DFT results

rVV10 run on Ge2MoSi4Ta2 (C2, no. 5), at 6 GPa finished: density of electronic states g(E) within roughly 0.2 eV on either side of the Fermi level = 0.324 states/eV per atom
MACE-MPA-0 (machine-learned potential) run on CuO6ScSr2 (Fm-3m, no. 225) (remark: without LO-TO splitting) finished: highest Γ-point phonon frequency = 633 1/cm
optPBE-vdW run on S2SbSnY4 (P2/m, no. 10), -2.4% biaxial strain in the (010) plane finished: density of electronic states g(E) within roughly 0.2 eV on either side of the Fermi level = 0.313 states/eV per atom
GGA-PBEsol run on C2N2TaZr3 (R-3m, no. 166), +1% biaxial strain in the (0001) plane finished: density of electronic states g(E) within roughly 0.2 eV on either side of the Fermi level = 0.297 states/eV per atom, strain energy = 3.704 meV atom⁻¹, average of the two in-plane principal stresses (tension taken as positive) = 5.104 GPa
GGA-PBEsol run on C15 HfW2 (Fd-3m, no. 227) finished: calculated electronic band gap = 0.00 eV
GGA-PBEsol run on Ge5S2SeTe2 (C2/m) finished: enthalpy of formation = -0.17 eV/atom
GGA-PBEsol run on AuCd-type MoPt, +1% uniaxial strain along [100] finished: average volume per atom = 15.0 Å³ per atom
HSE06+D3 run on AlGaS2Se (Cmc21, no. 36), +1.6% biaxial strain in the (010) plane finished: average volume per atom = 21.3 Å³ per atom
r²SCAN run on Ga4La2ScY (P4/mmm, no. 123) finished: average volume per atom = 23.6 Å³ per atom
MACE-MPA-0 (machine-learned potential) run on B4C2Cu3RhY2 (C222, no. 21) finished: enthalpy of formation = -0.43 eV/atom
HLE17 run on Ba3Fe2GeO9 (P-3m1, no. 164), on the lattice of Ba3Fe2SnO9 finished: net magnetization = 0.61 μB per atom
GGA-PBEsol run on CoPt4Rh (Cmmm, no. 65) finished: enthalpy of formation = -0.05 eV/atom